First-principles data

[r2SCAN] UOs4B4 in I41/acd: states at the Fermi level per eV per atom of its element (U 6d) = 0.041, states at the Fermi level per eV per atom of its element (U 5f) = 0.65, states at the Fermi level per eV per atom of its element (Os 5d) = 0.11, states at the Fermi level per eV per atom of its element (B 2p) = 0.026
[r2SCAN] Ti3TaRh in C2/m: states at the Fermi level per eV per atom of its element (Ti 3d) = 1.09, states at the Fermi level per eV per atom of its element (Ta 5d) = 0.83, states at the Fermi level per eV per atom of its element (Rh 4d) = 0.30
[r2SCAN] YScInGa in F-43m: states at the Fermi level per eV per atom of its element (Y 4d) = 0.56, states at the Fermi level per eV per atom of its element (Sc 3d) = 0.78, states at the Fermi level per eV per atom of its element (In 5s) = 0.040, states at the Fermi level per eV per atom of its element (In 5p) = 0.19, states at the Fermi level per eV per atom of its element (Ga 4s) = 0.071, states at the Fermi level per eV per atom of its element (Ga 4p) = 0.16
[r2SCAN] Y2Ni4Sn3 in Cmce: states at the Fermi level per eV per atom of its element (Y 4d) = 0.55, states at the Fermi level per eV per atom of its element (Ni 3d) = 0.46, states at the Fermi level per eV per atom of its element (Sn 5s) = 0.041, states at the Fermi level per eV per atom of its element (Sn 5p) = 0.27
[r2SCAN] Ca2Ir2In3Ge in Cm: states at the Fermi level per eV per atom of its element (Ca 3d) = 0.28, states at the Fermi level per eV per atom of its element (Ir 5d) = 0.49, states at the Fermi level per eV per atom of its element (In 5s) = 0.054, states at the Fermi level per eV per atom of its element (In 5p) = 0.42, states at the Fermi level per eV per atom of its element (Ge 4s) = 0.043, states at the Fermi level per eV per atom of its element (Ge 4p) = 0.37
[r2SCAN] ordered HfAs0.5P0.5 in P63/mmc: states at the Fermi level per eV per atom of its element (Hf 5d) = 0.40, states at the Fermi level per eV per atom of its element (As 4s) = 0.005, states at the Fermi level per eV per atom of its element (As 4p) = 0.039, states at the Fermi level per eV per atom of its element (P 3p) = 0.029
[r2SCAN] TmAgSn in P-62m: states at the Fermi level per eV per atom of its element (Tm 5d) = 0.26, states at the Fermi level per eV per atom of its element (Ag 4d) = 0.017, states at the Fermi level per eV per atom of its element (Sn 5s) = 0.003, states at the Fermi level per eV per atom of its element (Sn 5p) = 0.089
[r2SCAN] Fe4Pd7Pt in P-1: states at the Fermi level per eV per atom of its element (Fe 3d) = 0.90, states at the Fermi level per eV per atom of its element (Pd 4d) = 0.35, states at the Fermi level per eV per atom of its element (Pt 5d) = 0.66
[r2SCAN] ordered ScMg0.5Hg0.5 in Fm-3m: states at the Fermi level per eV per atom of its element (Sc 3d) = 1.18, states at the Fermi level per eV per atom of its element (Hg 5d) = 0.054
[r2SCAN] Sc6PdSn2 in P-62m: states at the Fermi level per eV per atom of its element (Sc 3d) = 0.82, states at the Fermi level per eV per atom of its element (Pd 4d) = 0.088, states at the Fermi level per eV per atom of its element (Sn 5s) = 0.009, states at the Fermi level per eV per atom of its element (Sn 5p) = 0.25
[r2SCAN] Sc2Ir2Ga in Immm: states at the Fermi level per eV per atom of its element (Sc 3d) = 0.46, states at the Fermi level per eV per atom of its element (Ir 5d) = 0.29, states at the Fermi level per eV per atom of its element (Ga 4s) = 0.046, states at the Fermi level per eV per atom of its element (Ga 4p) = 0.35
[r2SCAN] Mg4Zr3 in I4/mmm: states at the Fermi level per eV per atom of its element (Zr 4d) = 1.05
[r2SCAN] VWP2 in Pmc21: states at the Fermi level per eV per atom of its element (V 3d) = 1.00, states at the Fermi level per eV per atom of its element (W 5d) = 0.65, states at the Fermi level per eV per atom of its element (P 3p) = 0.086
[r2SCAN] LaYIr2Ga2 in P-3m1: states at the Fermi level per eV per atom of its element (La 5d) = 0.52, states at the Fermi level per eV per atom of its element (La 4f) = 0.089, states at the Fermi level per eV per atom of its element (Y 4d) = 0.53, states at the Fermi level per eV per atom of its element (Ir 5d) = 0.43, states at the Fermi level per eV per atom of its element (Ga 4s) = 0.051, states at the Fermi level per eV per atom of its element (Ga 4p) = 0.48
[r2SCAN+rVV10] CaZnSb2 in I4/mmm: states at the Fermi level per eV per atom of its element (Ca 3d) = 0.14, states at the Fermi level per eV per atom of its element (Zn 3d) = 0.002, states at the Fermi level per eV per atom of its element (Sb 5s) = 0.011, states at the Fermi level per eV per atom of its element (Sb 5p) = 0.16
[r2SCAN] Sr3Rh2Sn4 in C2/m: states at the Fermi level per eV per atom of its element (Sr 4d) = 0.48, states at the Fermi level per eV per atom of its element (Rh 4d) = 0.63, states at the Fermi level per eV per atom of its element (Sn 5s) = 0.043, states at the Fermi level per eV per atom of its element (Sn 5p) = 0.47
[r2SCAN] CrSnS2 in C2/m: states at the Fermi level per eV per atom of its element (Cr 3d) = 0.10, states at the Fermi level per eV per atom of its element (Sn 5s) = 0.11, states at the Fermi level per eV per atom of its element (Sn 5p) = 0.30, states at the Fermi level per eV per atom of its element (S 3p) = 0.097
[r2SCAN] La2Cu3InGa4 in P-4m2: states at the Fermi level per eV per atom of its element (La 5d) = 0.73, states at the Fermi level per eV per atom of its element (La 4f) = 0.078, states at the Fermi level per eV per atom of its element (Cu 3d) = 0.12, states at the Fermi level per eV per atom of its element (In 5s) = 0.020, states at the Fermi level per eV per atom of its element (In 5p) = 0.18, states at the Fermi level per eV per atom of its element (Ga 4s) = 0.032
[r2SCAN] BaPd2In2 in I4/mmm: states at the Fermi level per eV per atom of its element (Ba 5d) = 0.34, states at the Fermi level per eV per atom of its element (Pd 4d) = 0.20, states at the Fermi level per eV per atom of its element (In 5s) = 0.090, states at the Fermi level per eV per atom of its element (In 5p) = 0.45
[r2SCAN] TaCo2Ru in P4/mmm: states at the Fermi level per eV per atom of its element (Ta 5d) = 0.25, states at the Fermi level per eV per atom of its element (Co 3d) = 0.50, states at the Fermi level per eV per atom of its element (Ru 4d) = 0.70
[r2SCAN] Sc3CoPd in Fmmm: states at the Fermi level per eV per atom of its element (Sc 3d) = 0.50, states at the Fermi level per eV per atom of its element (Co 3d) = 0.18, states at the Fermi level per eV per atom of its element (Pd 4d) = 0.090
[r2SCAN] CrNiAs in P-62m: states at the Fermi level per eV per atom of its element (Cr 3d) = 0.26, states at the Fermi level per eV per atom of its element (Ni 3d) = 0.32, states at the Fermi level per eV per atom of its element (As 4s) = 0.014, states at the Fermi level per eV per atom of its element (As 4p) = 0.15
[r2SCAN] Nb3Ru in P4/mmm: states at the Fermi level per eV per atom of its element (Nb 4d) = 0.41, states at the Fermi level per eV per atom of its element (Ru 4d) = 0.36
[r2SCAN] ScGaGe2 in I4/mmm: states at the Fermi level per eV per atom of its element (Sc 3d) = 0.45, states at the Fermi level per eV per atom of its element (Ga 4s) = 0.050, states at the Fermi level per eV per atom of its element (Ga 4p) = 0.17, states at the Fermi level per eV per atom of its element (Ge 4s) = 0.064, states at the Fermi level per eV per atom of its element (Ge 4p) = 0.22
[r2SCAN] SrMgAu2In in I-4m2: states at the Fermi level per eV per atom of its element (Sr 4d) = 0.73, states at the Fermi level per eV per atom of its element (Au 5d) = 0.080, states at the Fermi level per eV per atom of its element (In 5s) = 0.078, states at the Fermi level per eV per atom of its element (In 5p) = 0.74
[r2SCAN] NbRh3In2 in P4/mmm: states at the Fermi level per eV per atom of its element (Nb 4d) = 1.24, states at the Fermi level per eV per atom of its element (Rh 4d) = 0.46, states at the Fermi level per eV per atom of its element (In 5s) = 0.020, states at the Fermi level per eV per atom of its element (In 5p) = 0.12
[r2SCAN] La2Rh4GaP3 in P-4m2: states at the Fermi level per eV per atom of its element (La 5d) = 0.71, states at the Fermi level per eV per atom of its element (La 4f) = 0.085, states at the Fermi level per eV per atom of its element (Rh 4d) = 0.77, states at the Fermi level per eV per atom of its element (Ga 4s) = 0.061, states at the Fermi level per eV per atom of its element (Ga 4p) = 0.58, states at the Fermi level per eV per atom of its element (P 3p) = 0.38
[r2SCAN] MgNbB4 in Immm: states at the Fermi level per eV per atom of its element (Nb 4d) = 0.64, states at the Fermi level per eV per atom of its element (B 2p) = 0.099
[r2SCAN+rVV10] YbY2Se4 in Pnma: states at the Fermi level per eV per atom of its element (Yb 5d) = 0.007, states at the Fermi level per eV per atom of its element (Yb 4f) = 2.62, states at the Fermi level per eV per atom of its element (Y 4d) = 0.011, states at the Fermi level per eV per atom of its element (Se 4p) = 0.005
[r2SCAN] BaPdZn3 in Cmcm: states at the Fermi level per eV per atom of its element (Ba 5d) = 0.80, states at the Fermi level per eV per atom of its element (Pd 4d) = 0.15, states at the Fermi level per eV per atom of its element (Zn 3d) = 0.006
[r2SCAN] Sc2ZrAu6 in C2/m: states at the Fermi level per eV per atom of its element (Sc 3d) = 0.54, states at the Fermi level per eV per atom of its element (Zr 4d) = 0.70, states at the Fermi level per eV per atom of its element (Au 5d) = 0.049
[r2SCAN] Zr3Fe in Immm: states at the Fermi level per eV per atom of its element (Zr 4d) = 0.85, states at the Fermi level per eV per atom of its element (Fe 3d) = 0.45